DFT results

r²SCAN gives Ag6 Al7 O12 [No. 12] a formation energy of -2.30 eV per atom.